rutile GeO2 [P42/mnm], Co on Ge's site, net spin 1 μB at charge 0 and 0 μB at charge -1 | DD-r2SCAN (remark: a lower electronic state was found) | transition level above valence band (0/-1) 1.54 eV | transition level below conduction band (0/-1) 3.46 eV
a-InGaZnO (In:Ga:Zn = 3:1:2), Zn atom (neighbours O at 2.00, 2.06, 2.08, 2.15 and 2.15 Å; nearest metal Zn at 3.04 Å; 2.56 Å from the defect) at interstitial H (charge +1; as a hydroxyl; nearest metals In at 2.4 Å, In at 2.4 Å, Ga at 2.4 Å, Zn at 2.6 Å and Zn at 3.2 Å) | HSE06 ΔSCF on r2SCAN geometries (remark: not checked against measurements; a learned potential made the glass; without the cell's charged background, about 0.2 eV higher per unit of positive charge) | core-level Zn 2p binding-energy shift (relative to its element's mean in the defect-free film) 0.20 eV
ordered Mg0.5Zn0.5Se [P-4m2, tetragonal], As-on-Mg substitution, ordered alloy | DD-RSH-CAM | highest stable charge 3 e | lowest stable charge -1 e
the gas-phase dissociation S(OEt)2 → S(OEt) + OEt | r2SCAN-D4//ωB97X-D3(BJ) (remark: not checked against measurements; a structure keeps a stray imaginary mode) | bond dissociation energy at 0 K 2.47 eV
hydroxylated monoclinic ZrO2(-111) with 4.5×10¹⁴ cm⁻² bridging OH groups, reaction O-Zr(C5H5)(NMe2)2* + O3 → O-Zr(C5H5)(NMe2)(NMeCH2-OOOH)* (oxidant's insertion; following O-H* + ZrCp(NMe2)3 → O-Zr(C5H5)(NMe2)2* + HNMe2; the grafted Zr is bonded to two O of the surface), surface cell area 1.33 nm² | HSE06-D3(BJ)//r2SCAN+rVV10 (remark: not checked against measurements; other bonds change too) | reaction energy (from the separated reactants to the product) -2.74 eV
oxygen vacancy with 2 incorporated hydrogen atoms near the interface of amorphous SiO2 on amorphous InGaZnO4, within non-crystalline SiO2, 5.6 Å from interface no. 1 | HSE06 (remark: one site in one model; one charge is only metastable; the passivant doesn't stay bonded at the defect; includes a wider rearrangement of the stack; an unsure charge correction; its depth differs with its charge; this method missed its lab check) | transition level above valence band of amorphous InGaZnO4 (+4/+3) 4.51 eV
cleavage of the Si–O bond by H3PO4 in water for the Si(OH)2F-OSi(OH)3 cluster model of SiO2, 6 added explicit waters, c(etchant) = 1 mol/L, along the associative path | LC-ωPBE-D3(BJ)/SMD//B3LYP-D4 (remark: this method missed its lab check; the change with temperature is unreliable) | log10 of the Eyring rate per bond in s⁻¹ (80 °C, 1 mol/L of etchant) 2.4 | log10 of the Eyring rate per bond in s⁻¹ (160 °C, 1 mol/L of etchant) 2.0
clean InP (110) facet, reaction GaCl3(g) → GaCl2* + Cl* (dissociative adsorption; GaCl2 goes to the P atom and Cl to the In atom) at two bonded surface atoms (bare In and bare P), surface cell area 1.47 nm² | transition-state theory on RPBE//r2SCAN+rVV10 (remark: r2SCAN+rVV10 missed its lab check on barriers) | log10 of the rate constant of crossing the barrier in s⁻¹ (from the adsorbed state, 400 °C) 8.1 | log10 of the rate constant of crossing the barrier in s⁻¹ (from the adsorbed state, 550 °C) 9.0 | log10 of the rate constant of crossing the barrier in s⁻¹ (from the adsorbed state, 700 °C) 9.6
SiH3SiHSiH3 adsorbed on Ni-terminated δ-Ni2Si(100) (axes b < a < c) precovered with 2.9 CH2CHCH2 per nm², 1.05 nm² cell | RPBE//rev-vdW-DF2 (remark: the same calculation in rev-vdW-DF2 missed its lab check on clean surfaces; the layer rearranges into a higher form than its reference, and a lower one may exist; an adsorbate has partly split; an adsorbed state may be short-lived) | formation energy (against SiH4(g) and H2(g)) -0.05 eV
a-InGaZnO (In:Ga:Zn = 3:2:1), In atom (bonded to 6 O; 3.31 Å from the defect) at interstitial H (charge -1; as H on metal; nearest metals In at 1.8 Å, In at 1.9 Å, Zn at 3.0 Å, In at 3.2 Å and Ga at 3.2 Å) | r²SCAN (remark: such values missed their lab check, which had only other elements; a learned potential made the glass; usually not the lowest form at this charge; includes a lasting rearrangement of the glass; the sign means little, as η is near 1) | quadrupole coupling C_Q of ¹¹⁵In -299 MHz | field-gradient asymmetry η 0.91
reaction Ir(C2H4)2(Cp)* → Ir(cyclo[CCHCHCHCH])(C2H4)2* + H* on Ir(211) precovered with 7.7 O per nm², 1.82 nm² surface supercell | harmonic transition-state theory on RPBE//rev-vdW-DF2 (remark: may be too fast, as any rise to the separated fragments isn't counted) | log10 of the forward rate constant in s⁻¹ (200 °C) -0.5 | log10 of the forward rate constant in s⁻¹ (300 °C) 1.7 | log10 of the forward rate constant in s⁻¹ (400 °C) 3.4
MgO, O-vacancy-assisted migration of O-site N, path: the lowest for long-range travel, charge -1 | HSE06 (remark: a rival form or path lies close; not checked against measurements) | lowest principal value of the saddle's elastic dipole less the ground state's orientation average (positive if it expands the crystal) 3.3 eV | middle principal value of the saddle's elastic dipole less the ground state's orientation average (positive if it expands the crystal) 3.5 eV | highest principal value of the saddle's elastic dipole less the ground state's orientation average (positive if it expands the crystal) 21.7 eV
perovskite BaTiO3 with 1 Bi for Ba and 1 Sc for Ti in 8 formula units, one quasi-random cell, stress-free, space group R3m, pseudocubic axes a ≤ b ≤ c | LDA (remark: not checked against measurements) | lattice constant a 3.965 Å | lattice constant b 3.965 Å | lattice constant c 3.965 Å | volume per formula unit 62.31 Å³ | mean bond angle at the anions that join octahedra 172.0 degrees | largest deviation of a cell angle from 90° 0.2 degrees
Hf on Ni's site in amorphous Ni50Ta50, mean over sites | RPBE on r2SCAN geometries (remark: not checked against measurements; a learned potential made the glass; only 2 sites gave a value) | substitution energy (against bulk Hf and bulk Ni) 1.07 eV
a single Zn adatom on α-quartz SiO2(0001) with 9.7 geminal silanols per nm² | transition-state theory on rev-vdW-DF2 (remark: the same calculation in r2SCAN+rVV10 missed its lab check on barriers; the adatom is only metastable, as it can react with the surface; the prefactor is assumed, and may be tenfold off; only a scale, as the barrier is under 3 kT) | rate per path of hopping in the easiest direction (25 °C) 1.7e+12 s⁻¹ | rate per path of hopping in the easiest direction (100 °C) 2.7e+12 s⁻¹ | rate per path of hopping in the easiest direction (250 °C) 5.1e+12 s⁻¹ | rate per path of hopping in the easiest direction (400 °C) 7.8e+12 s⁻¹
V_N + Cl near the Al2O3/Al0.25Ga0.75N(0001) interface, 1.5 Å into the Al0.25Ga0.75N from its (0001) gallium-face interface with Al2O3 (interface 1) | r²SCAN (remark: one site in one model; the same calculation in HSE06 missed its lab check) | transition level above valence band of Al0.25Ga0.75N (+2/0) 2.76 eV
a-GaZnO (Ga:Zn = 5:1), O atom (bonded to 2 Ga and 1 Zn; 3.99 Å from the defect) at an O vacancy (charge +2; the missing O was bonded to 3 Ga and 1 Zn; nearest metals Ga at 1.9 Å, Ga at 2.3 Å, Zn at 2.5 Å, Ga at 2.8 Å and Ga at 3.0 Å) | HSE06 on r2SCAN geometries (remark: such values missed their lab check; a learned potential made the glass; includes a lasting rearrangement of the glass) | quadrupole coupling C_Q of ¹⁷O 6.39 MHz
perovskite (CaTiO3)_8 cell with Mg occupying 1 and W occupying 1 of the Ti positions, lowest-energy configuration found, zero stress, space group P1, pseudocubic axes with a ≤ b ≤ c | PBEsol on r2SCAN+rVV10 geometries (remark: not checked against measurements) | mean Born effective charge of W along a 8.78 e | mean Born effective charge of W along b 6.32 e | mean Born effective charge of W along c 8.70 e | mean Born effective charge of Mg along a 2.61 e | mean Born effective charge of Mg along b 2.73 e | mean Born effective charge of Mg along c 2.64 e
O vacancy near the interface of amorphous Al2O3 on monolayer MoS2, 6.2 Å inside amorphous Al2O3 from interface 1, site coordinated by 3 Al, Fermi level at the valence band maximum of single-layer MoS2, relative to O2 molecules | HSE06+D3(BJ) (remark: one site in one model; a nearby site is lower; a lower state of another sort isn't counted; includes a wider rearrangement of the stack; not converged with the cell's size; a lower structure may be missing; not checked against measurements) | formation energy (charge +2) 1.16 eV
orthorhombic SrBi2Ta2O9 [Cmc21, orthorhombic], N-on-O substitution, site 8b, first coordination shell 1 × Ta, average site–Ta distance 1.89 Å | r2SCAN with HSE06 band edges (remark: the host's gap is unsure; this method missed its lab check) | transition level above valence band (+3/-1) 1.89 eV | transition level below conduction band (+3/-1) 1.88 eV
gas-phase OA reaction Rh(C2H4)(acac) + H2S ⟶ RhH(C2H4)(acac)(SH), acac: acetylacetonate | ωB97M-V//ωB97X-D3(BJ) (remark: this method missed its lab check on transition metals' reaction enthalpies) | reaction enthalpy at 298 K -99.1 kJ/mol | Gibbs energy of reaction at 100 °C and 1 bar -41.1 kJ/mol | Gibbs energy of reaction at 200 °C and 1 bar -25.5 kJ/mol | Gibbs energy of reaction at 300 °C and 1 bar -10.1 kJ/mol | Gibbs energy of reaction at 400 °C and 1 bar 5.1 kJ/mol
amorphous Ta2O5 with 4.7 OH/nm², reaction O-Zr(C5H5)(NMe2)2* + H2O → O-Zr(C5H5)(NMe2)(OH)* + HNMe2 (co-reactant's ligand exchange; following O-H* + ZrCp(NMe2)3 → O-Zr(C5H5)(NMe2)2* + HNMe2; the grafted Zr is bonded to one O of the surface; one surface proton has also moved), surface cell area 1.27 nm² | HSE06-D3(BJ)//r2SCAN+rVV10 (remark: not checked against measurements; one patch of a glass that a learned potential made; other bonds change too; the starting surface has a lower form) | reaction energy (from the separated reactants to the separated products) -1.62 eV | reaction energy (from the separated reactants to the adsorbed products, before desorption) -2.34 eV | desorption energy of the gaseous product 0.73 eV
GaN, pair made of a F-on-N substitution and a Mg-on-Ga substitution, charge 0, spin 1/2, about C1 symmetry, nucleus: N with 4 Ga at 1.94 to 1.95 Å, 1.95 Å from the atom with the most spin | r2SCAN on HSE06 geometries (remark: this charge is never the stable one) | quadrupole coupling eQVzz/h of ¹⁴N -0.21 MHz | net spin on the atom (in its Voronoi cell) 0.066 electrons
a-InGaO (In:Ga = 1:2), Ga atom (bonded to 5 O; 2.79 Å from the defect) at an O vacancy with one H 2.7 Å away (charge -1; as H on metal; the missing O was bonded to 1 In and 2 Ga; the metals nearest to the vacant site are Ga at 0.8 Å, In at 2.3 Å, Ga at 2.8 Å, Ga at 3.2 Å and Ga at 3.5 Å) | r²SCAN (remark: such values missed their lab check; a learned potential made the glass; metals trap two of the electrons, and in HSE06 such forms are almost never as stable as charge +1) | quadrupole coupling C_Q of ⁷¹Ga 8.7 MHz | field-gradient asymmetry η 0.75